| Compound | Space group | Case | Theory | Remark | E_f [eV per atom] |
|---|---|---|---|---|---|
| IrCuAl4 | I422 | - | PET-MAD-S 1.6 (machine-learned potential) | - | -0.5 |
| Zr6Co4GeSi5 | Cm | - | PBEsol | - | -0.9 |
| In3AlO6 | Cm | - | r2SCAN | - | -2.1 |
| Cd2Zn3Se2Te3 | R3m | - | MACE-MPA-0 (machine-learned potential) | - | -0.5 |
| MoSeTe | P6_3mc | two-dimensional structure, 1 layer | rev-vdW-DF2 | - | -0.4 |
| Li3Mg5 | Im-3m | - | PET-MAD-S 1.6 (machine-learned potential) | - | 0.0 |
| In4P2AsSb | R3m | - | SevenNet-0 (machine-learned potential) | - | -0.2 |
| GeSc2SeTe3 | Imm2 | - | PBE | doubtful: it includes the strain energy of another functional's geometry | -0.9 |
| KRbSn2O3 | R-3m | - | r2SCAN | - | -1.6 |
| SnGeS3Se | C2/m | - | PET-OMAD-S (machine-learned potential) | - | -0.3 |
| Ba3SiO5 | I4/mcm | - | LDA | doubtful: it includes the strain energy of another functional's geometry | -3.2 |
| Si3C2Ge | C2 | - | r2SCAN | doubtful: it includes the strain energy of another functional's geometry | 0.1 |